Simulation summary

* TiTaFeCoAs2(100) surface in Pmm2, orthorhombic, no spin: r²SCAN (remark: may be polar) surface energy 2.31 J/m²
* Ti3TaO2(10-10) surface in P-6m2, hexagonal: r²SCAN surface energy 2.11 J/m²
* ZnNi4O5 in C2/m, monoclinic: r²SCAN+U bulk modulus 209 GPa
* In31NbSe32 in R3m, rhombohedral: r²SCAN+rVV10 energy of formation -0.62 eV per atom
* Co3Rh2Pd4 in Cmcm: r²SCAN density 10.95 g/cm³, cohesive energy 4.57 eV/atom, states at Fermi level 0.763 per eV per atom
* Ta4NbC5 in P-3m1, trigonal: r²SCAN density 13.08 g/cm³, energy above competing phases 3 meV/atom, cohesive energy 8.32 eV/atom, states at Fermi level 0.24 per eV per atom
* AlTeI in Pnma, orthorhombic, Be_Al: the study of a defect (r²SCAN+rVV10, against HSE06's band edges, with one trapped carrier's self-interaction removed) defect's formation energy in mid-gap, under the growth that favours it 0.65 eV, peak energy of the acceptor's emission 1.73 eV
* LaGaSn in P3m1, trigonal: r²SCAN volume 27.1 Å³ per atom
* Ag2BeHfTe4 in P-42m, tetragonal: HSE06 calculated band gap 1.88 eV
* Tl8HfMo6O24 in C2/m, monoclinic: r²SCAN calculated band gap 3.65 eV
* Pd16BBi7 in P1, triclinic: r²SCAN shear modulus 18 GPa, Young's modulus 52 GPa
* PtTi7O16 in P-42m, tetragonal: r²SCAN bulk modulus 191 GPa
* OsPd12Pt12Cu7 in Pm-3m, cubic: revTPSS volume 14.1 Å³ per atom
* CuAuGa2S4 in I-4, tetragonal: r²SCAN volume 19.8 Å³ per atom
* ZnGa2TeS3(100) surface in P1, triclinic: r²SCAN surface energy 0.48 J/m²
* LaNbC2 in Pnma, orthorhombic: r²SCAN energy of formation -0.38 eV per atom
* HfH2TeO6 in P1, triclinic: r²SCAN+D4 density 5.75 g/cm³, energy above competing phases 32 meV/atom
* HgV2O6 in C2/m, monoclinic: r²SCAN+U density 5.84 g/cm³, energy above competing phases -13 meV/atom
* Be2TeSe in Pna21: HSE06+D3 calculated band gap 3.26 eV
* ZnHfN2 in P63mc, hexagonal: r²SCAN energy of formation -1.17 eV per atom
* GaS in P-62c, hexagonal: rev-vdW-DF2 calculated band gap 1.63 eV [measured: GaS (β): band gap 2.5 eV (indirect)]
* Sn3Nb4O16 in Immm, orthorhombic: HSE06 calculated least direct gap 4.52 eV, density 5.79 g/cm³, energy above competing phases 68 meV/atom
* HoCoC2(100) surface in Amm2, orthorhombic: RPBE adsorption energy of C by RPBE 2.45 eV, adsorption energy of CH3 by RPBE 0.05 eV, adsorption energy of C less that of CH3 by RPBE 2.39 eV
* Cs3LuH6(132) surface in I4/m, tetragonal: HSE06, as a correction to r²SCAN electron affinity by HSE06 1.47 eV, ionisation energy by HSE06 at the most stable face 5.29 eV